| compound | space group | system | functional | remark | surface energy [J/m2] |
|---|---|---|---|---|---|
| Co3Ni | R-3m, #166 | (11-20) surface plane, 7.3 Å film | SevenNet-l3i5 (machine-learned potential) | - | 2.59 |
| Sc3SeS2 | Immm, #71 | (100) surface plane, 3.7 Å film | HSE12s | doubtful: it includes the strain energy of another functional's geometry | 0.94 |
| ScTi2PtN | I4/mcm | (100) surface, 5.7 Å film | DFT-HSE06 | doubtful: it includes the strain energy of another functional's geometry | 2.06 |
| UPt | R-3m, #166 | (11-20) surface plane, 7.1 Å film | DFT (LDA) | - | 2.06 |
| ScHfN2 | P4/mmm, #123 | (110) surface plane, 11.2 Å film | DFT-r2SCAN | - | 1.66 |
| Au3Ag2Zn2 | C2/m, #12 | (001) surface plane, 6.3 Å film | r2SCAN+D3(BJ)-ATM+SOC | doubtful: it includes the strain energy of another functional's geometry | 1.46 |
| Ti2Mo2N3 | I4/mmm, #139 | (100) surface plane, 4.2 Å film | vdW-DF3-opt1 | doubtful: it includes the strain energy of another functional's geometry | 1.98 |
| EuCdPb | P63mc, #186 | (11-20) surface plane, 7.5 Å film | PET-OMat-S (machine-learned potential) | - | 0.56 |